Simulation summary

BiGaGe7O18 (P42nm, No. 102), carriers: electrons / hybrid DFT (HSE06) / HSE06 conduction-band effective mass in the light-mass direction: 0.35 mₑ / HSE06 conduction-band effective mass in the heavy-mass direction: 0.41 mₑ / electron density-of-states effective mass (HSE06): 0.35 mₑ / assured m*_DOS,e (HSE06): 0.35 mₑ / n-type Fermi surface complexity factor N_v*K* from HSE06: 0.9 / assured electron complexity factor (HSE06): 0.9
ZnInNS (Pca21), carriers: electrons / hybrid DFT (HSE06) / HSE06 conduction-band effective mass in the light-mass direction: 0.14 mₑ / HSE06 conduction-band effective mass in the heavy-mass direction: 0.17 mₑ / assured m*_DOS,e (HSE06): 0.15 mₑ / n-type Fermi surface complexity factor N_v*K* from HSE06: 0.9 / assured electron complexity factor (HSE06): 0.9 / min[E_CB2(k) − E_CB1(k)] for k near the CBM (HSE06): 2.26 eV
ordered Hg0.25Cd0.5Zn0.25S (Pmn21, No. 31), carriers: electrons / hybrid DFT (HSE06) / HSE06 conduction-band effective mass in the light-mass direction: 0.16 mₑ / HSE06 conduction-band effective mass in the heavy-mass direction: 0.18 mₑ / assured m*_DOS,e (HSE06): 0.16 mₑ / n-type Fermi surface complexity factor N_v*K* from HSE06: 0.9 / assured electron complexity factor (HSE06): 0.9 / min[E_CB2(k) − E_CB1(k)] for k near the CBM (HSE06): 1.3 eV
Tl2Ge2O7 (P21/c, No. 14), carriers: electrons / hybrid DFT (HSE06) / HSE06 conduction-band effective mass in the light-mass direction: 0.22 mₑ / HSE06 conduction-band effective mass in the heavy-mass direction: 0.25 mₑ / electron density-of-states effective mass (HSE06): 0.23 mₑ / assured m*_DOS,e (HSE06): 0.23 mₑ / n-type Fermi surface complexity factor N_v*K* from HSE06: 1 / assured electron complexity factor (HSE06): 1
TeO3 (tellurium trioxide) (Cmcm, No. 63), carriers: electrons / hybrid DFT (HSE06) / HSE06 conduction-band effective mass in the light-mass direction: 0.46 mₑ / HSE06 conduction-band effective mass in the heavy-mass direction: 0.67 mₑ / assured m*_DOS,e (HSE06): 0.57 mₑ / n-type Fermi surface complexity factor N_v*K* from HSE06: 1 / assured electron complexity factor (HSE06): 1 / min[E_CB2(k) − E_CB1(k)] for k near the CBM (HSE06): 2.16 eV